Q: What does r²SCAN with HSE06 band edges give for B on the N site in beta-trisilicon tetranitride (on the 2c site with 3 Si neighbours at a mean 1.73 Å, in the growth that favours it most, with chemical potentials relative to the elements of -0.51 eV for B and -2.23 eV for N) (remark: not checked against measurements)?
A: The defect formation energy of the +2 charge state for E_F at the valence band edge is 1.58 eV, the defect formation energy of the +1 charge state for E_F at the valence band edge is 1.97 eV, the defect formation energy of the 0 charge state for E_F at the valence band edge is 2.96 eV, the defect formation energy of the -1 charge state for E_F at the valence band edge is 6.54 eV, the defect formation energy of the -2 charge state for E_F at the valence band edge is 11.48 eV and the formation energy (E_F = E_g/2) is 2.96 eV.

Q: What does HSE06 give for an O vacancy complexed with Mg on the Hf site in baddeleyite-type hafnium(IV) oxide (in its lowest form at each charge) (remark: not checked against measurements)?
A: The relaxation volume in charge state -1 with the Fermi level at the valence band maximum is -1.0 Å3 and the defect relaxation volume in charge state -1 at E_F = E_CBM is -1.1 Å3.

Task: estimate the LAK on r²SCAN geometries result for an O atom (bonded to 2 In, 1 Ga and 1 Zn; 3.13 Å from the defect) at an O vacancy (charge 0; the missing O was bonded to 3 In and 1 Ga; nearest metals In at 1.7 Å, In at 2.2 Å, Ga at 2.2 Å, In at 2.3 Å and Ga at 3.5 Å) in amorphous InGaZnO₄ (remark: such values missed their lab check; a learned potential made the glass; it may ionize in a larger cell).
Answer: C_Q (e²qQ/h) of ¹⁷O 1.12 MHz

Task: estimate the r²SCAN+rVV10 result for TiI₄ on clean Co(0001) (coverage 1.19 per nm², intact) (remark: partly dissociated, with a bond stretched by over 18%).
Answer: deformation energy of the surface 0.18 eV, E_def(adsorbate) 3.96 eV, interaction energy of the deformed adsorbate and surface -8.88 eV, nonlocal dispersion contribution to the adsorption energy -1.21 eV, zero-point energy change upon adsorption (ΔZPE) -0.01 eV and highest harmonic vibrational frequency of the adsorbate 266 cm⁻¹

Q: What does HSE06 give for an interstitial Mo atom in ordered Ga₀.₁₂₅Al₀.₈₇₅N (space group Cm, No. 8) (an ordered alloy) (remark: a lower state may be missing; the guest may have taken a host atom's site; a further charge may be stable; this method missed its lab check)?
A: The highest stable charge q is 5 e.

Q: What does ωB97M-V/C-PCM//B3LYP-D4 give for HF-mediated Si–N bond cleavage in the Si(NH₂)₃-NHSi(NH₂)₃ cluster model of SiN_x in water (3 further explicit waters, etchant at 1 mol/L, associative path) (remark: this method missed its lab check)?
A: The complexation free energy at 25 °C (reactant complex minus separated reactants) is -2.3 kJ/mol, the ΔG_TS1 relative to the sum of the isolated reactants (Si–F bond making, T = 25 °C) is 25.6 kJ/mol, the Gibbs free energy of the first intermediate (adduct) relative to the separated reactants at 25 °C is -36.1 kJ/mol, the ΔG(separated reactants → adduct Int2) at 25 °C is 7.8 kJ/mol, the G(TS3, H transfer) − G(isolated reactants) at 25 °C is 23.4 kJ/mol and the free energy of adduct intermediate IM3 with respect to the isolated reactants at 25 °C is -10.7 kJ/mol.

Task: estimate the HSE06 on r²SCAN+rVV10 geometries result for rock salt Zn0.67Mg0.33O with uncompensated vacancies on 6.25% of the O sites (stress-free, one quasi-random Zn32Mg16O45 cell) (remark: not checked against measurements).
Answer: valence-band maximum relative to that of the wurtzite phase, aligned at the anions 1.55 eV and LUMO level relative to the wurtzite phase's LUMO, aligned at the anions -0.28 eV

Q: What does r²SCAN+rVV10 give for a slab model of the orthorhombic Pca21 Hf₀.₅Zr₀.₅O₂ (111) surface (free-standing, 5 cation layers) (polar axis c, Hf and Zr in alternate planes, with 1 NH3 taken up on each face per 45 Å² cell) (remark: not checked against measurements; includes the effect of the field from its faces' net charge)?
A: The slab energy in excess of the bulk crystal and free NH₃ at 0 K, divided by the total area of both surfaces is 1.140 J/m², the total energy referenced to the bulk monoclinic (P21/c) crystal and isolated NH₃ molecules at T = 0 K is 361.6 meV per cation and the total-energy change on adsorption per NH₃ added to the pristine slab (negative if stabilizing) is -1.480 eV.

Task: estimate the scalar-relativistic r²SCAN result for an isolated pair of neutral As and Tl atoms (lowest electronic state found, relative to the separate atoms) (remark: not checked against measurements; lacks spin-orbit coupling, which matters here).
Answer: interaction energy at a separation of 1.1 Å 139.1 eV, interaction energy at a separation of 1.2 Å 87.82 eV, interaction energy at a separation of 1.3 Å 55.91 eV, interaction energy at a separation of 1.4 Å 35.67 eV, interaction energy at a separation of 1.5 Å 22.61 eV and interaction energy at a separation of 1.6 Å 14.11 eV

Q: What does LDA give for (La, Al) co-substituted perovskite SrTiO₃ (1 La on Sr sites and 1 Al on Ti sites per 4 formula units) (lowest arrangement found, (110) film at 0% biaxial strain, space group P1, pseudocubic axes a ≤ b) (remark: not checked against measurements; for one orientation of the dopants; the cell is polar, so this may be a frozen ferroelectric's response; omits the quantum motion that keeps real SrTiO3 non-polar; includes local shifts around the defects)?
A: The polarization P from ionic displacements and formal charges is 2.3 μC/cm2.

Q: What does CCSD(T)//ωB97X-D3(BJ) give for gaseous C2F5 (name: pentafluoroethyl radical)?
A: The IE_ad is 9.26 eV and the EA_ad is 1.91 eV.

Q: What does PBEsol + Boltzmann transport with a constant mean free path give for GaHf (space group Pbcm, No. 57) (r2SCAN structure, axes c < b < a) (remark: not checked against measurements)?
A: The orbital magnetoresistance with the field perpendicular to the current (three-axis average, field × mean free path = 100 T nm) is 2.8 %, the orbital magnetoresistance with the field perpendicular to the current (three-axis average, field × mean free path = 1000 T nm) is 62 %, the longitudinal orbital MR (three-axis average, field × mean free path = 100 T nm) is 1.2 % and the longitudinal orbital MR (three-axis average, field × mean free path = 1000 T nm) is 16 %.

Q: What does r²SCAN+rVV10 give for zincblende AlN doped with O on 12.5% of anion sites and compensated by vacancies on 4.17% of cation sites (stress-free, Al46N42O6 cell)?
A: The average volume per cation is 20.68 Å3.

Task: estimate the B2GP-PLYP-D3(BJ)//ωB97X-D3(BJ) result for the gas-phase dissociative ionization e⁻ + ZnMe(OtBu) → Zn(OtBu) + CH3⁺ + 2 e⁻ (remark: not checked against measurements).
Answer: thermochemical onset at 0 K 12.93 eV

Q: What does HSE06 give for WAl₅ (space group P6₃22, No. 182) (remark: not checked against measurements)?
A: The S_F, summed over both spins is 12.1 Å⁻², the Fermi velocity averaged over the Fermi surface is 9.24 ×10⁵ m/s and the N(E_F) is 0.131 states/(eV atom).

Task: estimate the RPBE-D3//r²SCAN+rVV10 result for NMe2Pr adsorbed on α-cristobalite SiO2(101) with 4.9 single silanols per nm² (coverage 0.61 per nm², intact) (remark: the same calculation in r2SCAN+rVV10 missed its lab check).
Answer: ΔE_ads (negative means binding) -0.93 eV